Computed values

r²SCAN+rVV10 run on initially clean amorphous InGaZnO₄ after adsorption of 7.7 HCl/nm², removal of one surface atom as InCl3(g), A = 1.16 nm² per surface cell (remark: not checked against measurements; a rebuilt layer, which a real surface needn't reach; an upper bound; one patch of a glass that a learned potential made) finished: removal energy (at the easiest site found, with any ligands taken from the surface) = 4.39 eV
LAK on r²SCAN geometries run on amorphous In-Ga-Zn oxide (In:Ga:Zn = 1:2:1), Zn atom (with a share of the trapped electrons; neighbours O at 2.02, 2.06 and 2.14 Å; nearest metal In at 2.59 Å; 3.03 Å from the defect) at an O vacancy holding one H (charge -1; as H on metal; the missing O was bonded to 1 In, 1 Ga and 1 Zn; nearest metals Ga at 1.8 Å, Zn at 2.1 Å, In at 2.6 Å, Zn at 3.0 Å and Ga at 3.2 Å) (remark: such values missed their lab check; a learned potential made the glass; it may ionize in a larger cell; metals trap two of the electrons, and in HSE06 such forms are almost never as stable as charge +1) finished: quadrupole coupling C_Q of ⁶⁷Zn = -16.6 MHz, field-gradient asymmetry η = 0.79
TASK run on O vacancy with added H near the Si₄O₅N₂/Si(001) interface, in the amorphous Si₄O₅N₂, 4.7 Å away from interface 1 (remark: one site in one model; one charge is only metastable; its depth differs with its charge; the same calculation in HSE06 missed its lab check) finished: transition level above valence band of Si (0/-1) = 1.56 eV
optB86b-vdW on r²SCAN geometries run on TaC (No. 225), vacancy-mediated Ir diffusion, replacing carbon, with a carbon-site vacancy as its partner (remark: not checked against measurements; activation energies built on it missed their lab check) finished: migration barrier (in all three dimensions) = 3.03 eV, top of the highest hop in which the guest moves (above the lowest guest-vacancy pair) = 2.20 eV
RPBE run on Zn_3 on β-Mo₂N-structured tetragonal W₂N(001), bare surface, adsorbed without reacting with the surface (remark: the same calculation in r2SCAN+rVV10 missed its lab check; the surface is metastable, as it has a lower form) finished: energy of the heaped or upright form less the flat-lying form = 1.11 eV
ωB97M-V//r²SCAN+rVV10 run on InF₃ (01-12), reaction In* + F* + CH3SH(g) → In(SCH3)* + HF(g) at a top In atom (originally bonded to 6 F), A = 1.17 nm² per surface cell (remark: not checked against measurements) finished: reaction energy of the ligand's uptake = -0.28 eV
HSE06 run on monoclinic HfO₂, S substitutional on O complexed with an O vacancy, on O bonded to 3 Hf at 2.08 Å on average and O bonded to 3 Hf at 2.08 Å on average, magnetization 1 μB per cell at charge +3 and 0 μB per cell at charge +2, not the lowest-energy form at charge +3 (remark: it has rearranged away from the named sites; one charge is never the lowest (negative U); the carrier changes its orbital on the way; the host also self-traps holes; such barriers missed their lab check, and real ones can be far lower) finished: Marcus capture barrier (hole capture at charge +2) = 0.03 eV
r²SCAN molecular dynamics run on bare RuO₂(110) slab, recoil ejection of O from the surface, T = 0 K, cell area A = 1.18 nm², outward recoil ⊥ surface, outermost O bound to 2 substrate Ru atoms (remark: not checked against measurements; r2SCAN probably overstates the slab's magnetism; from the kinematics of one elastic head-on hit from behind, so not a sputtering threshold) finished: minimum He ion energy to give the threshold recoil = 9.16 eV, minimum Ne ion energy to give the threshold recoil = 5.94 eV, minimum Ar ion energy to give the threshold recoil = 7.18 eV, minimum Kr ion energy to give the threshold recoil = 10.9 eV, minimum Xe ion energy to give the threshold recoil = 15.1 eV, minimum electron energy to give the threshold recoil = 41.1 keV